Computed values

ZnMn5O8 (F-43m) by DFT (PBEsol) -> ρ_calc 5.704 g/cc, average nearest-neighbor distance ⟨dNN⟩ 1.943 Å, length of lattice vector a 8.168 Å, d_avg (Mn site to first-shell neighbours) 1.947 Å
Pd2Co5Ni (P3m1), -1.5% biaxial strain in the (0001) plane by DFT (r2SCAN) -> total magnetic moment per atom 1.27 μB/atom
zinc-blende CuBr, -1% uniaxial strain along [111] by WC -> calculated bandgap energy 0.41 eV [observed: unstrained CuBr (γ, F-43m): band gap = 2.91 eV (298 K, direct)]
BiSb3Se6, freestanding sheet by DFT (PBE) -> conduction band minimum below the vacuum level 5.01 eV
Sc2YLaO6 (P4/mmm) by DFT (PBEsol) -> atomic volume 12.8 Å³ per atom
Sn4PtTe10 (P-3m1), at 6 GPa by rev-vdW-DF2 -> relative volume variation -8.766 %
Ba3TiCr2O9 (P63/mmc) by DFT (r2SCAN) -> largest atomic spin magnetic moment 2.120 μB
WSn2S6, sheet by DFT (LDA) -> work function Φ 6.37 eV
MoTa (Cmmm) by DFT (PBE) -> length of lattice vector a 3.239 Å, cell length b 4.661 Å, c 4.482 Å, ρ_calc 13.59 g/cc, average nearest-neighbor distance ⟨dNN⟩ 2.765 Å, shortest Ta nearest-neighbour distance 2.765 Å
In2AuCoLi4 (R3m) by DFT (PBEsol) -> atomic volume 15.4 Å³ per atom
AlScP2 (P3m1), at 2 GPa by DFT (PBE) -> relative volume variation -2.703 %
Cd7SSe3Te3 (Cm) by PET-OMat-S (machine-learned potential) -> lowest optical-branch frequency at the BZ center (negative for an imaginary mode) -49.77 cm^-1
HgCdSTe (P3m1), +1.6% biaxial strain in the (0001) plane by DFT (PBE) (remark: without LO-TO splitting) -> top zone-centre optical mode 239 cm^-1
LiNa5S6 (Amm2) by DFT (PBEsol) -> atomic volume 21.1 Å³ per atom
Sn3V2S8Se2 (P3m1), +3% biaxial strain in the (0001) plane by PBE+D3(BJ) -> atomic volume 21.3 Å³ per atom
Tl (P63/mmc), +1% biaxial strain in the (0001) plane by DFT (PBE) -> N(E) within ~0.2 eV of EF 0.454 states/eV per atom, Fermi velocity averaged over the Fermi surface 10.30 10⁵ m/s, average in-plane normal stress (+ tensile, − compressive) 0.459 GPa
Y3C2Br (P-3m1), +1.5% biaxial strain in the (0001) plane, other dimensions held by DFT (LDA) -> lowest optical-branch frequency at the BZ center (negative for an imaginary mode) -120.6 cm^-1
Au4SSe (Amm2) by PW91 (remark: doubtful: the gap is so narrow that the bands may be inverted) -> directional harmonic mean hole mass ⟨1/mh*⟩⁻¹ 0.134 m_e
perovskite TaSrNO2 by DFT (r2SCAN) -> atomic volume 12.9 Å³ per atom
MoNbN2 (P-3m1) by MACE-MPA-0 (machine-learned potential) -> atomic volume 10.5 Å³ per atom
WSnO4 (Pnna) by HSE06@PBE -> calculated smallest valence-to-conduction band gap at the same k-point 1.931 eV [observed: WSnO4 (β, P213): optical gap = 2.91 eV (powder, microcubes)]
CuNi4La (P-6m2), +0.5% uniaxial strain along [0001] by CHGNet 0.3.0 (machine-learned potential) -> atomic volume 14.5 Å³ per atom
MgS (P63mc), -1.5% uniaxial strain along [1-100], other dimensions held by DFT (PBE) -> strain energy per atom 1.394 meV/atom, σ_uniaxial (tensile > 0) -1.297 GPa
GaGe (I-4m2) by PBE+SOC -> N(E) within ~0.2 eV of EF 0.482 states/eV per atom, Fermi velocity averaged over the Fermi surface 10.87 10⁵ m/s